Mg2Sc4Sn3Si (Amm2)
functional: PET-OMat-S (machine-learned potential)
atomic volume: 22.4 A^3/atom

CoNi₂Al₄ (C2/m), (100) facet, 8.8 Å film
functional: WC
remark: doubtful: it includes the strain energy of another functional's geometry
E_surf: 1.77 J m⁻²

AlB2-type BaGa2 (P6/mmm), (11-20) surface, 8.7 Å film
functional: DFT-HSE06
computed energy band gap: 0.00 eV

ScCo₂NiC (P4/mmm), neutral vacant Ni site, 30-atom cell
functional: r²SCAN+rVV10
DOS within ~0.4 eV of EF: 0.552 states/eV per atom